DFT results

Ru3OsGeSi3 (P21, no. 4) was studied in DFT (r2SCAN), where its magnetic moment equals 0.00 μB per atom.
Zr2CBi2 (P-3m1) was studied in DFT (r2SCAN), where its magnetic moment equals 0.00 μB per atom.
Within r2SCAN+rVV10, Y5N4F2 (P-3m1, no. 164) is found to have a magnetic moment of 0.00 μB per atom.
Y3Zr2Sn2Bi (Cmcm, no. 63) was studied in DFT (r2SCAN) (remark: the magnetic order is undecided), where its magnetic moment equals 0.03 μB per atom.
Mo6TlB6 (P-4m2, no. 115) was studied in DFT (r2SCAN), where its magnetic moment equals 0.00 μB per atom.
BiBO3 (Cc, no. 9) was studied in DFT (r2SCAN), where its magnetic moment equals 0.00 μB per atom.
Within HSE06+D3, InTe (C2/m, no. 12) is found to have a magnetic moment of 0.00 μB per atom.
K2ReO4 (I4/mmm, no. 139) was studied in DFT (r2SCAN), where its magnetic moment equals 0.00 μB per atom.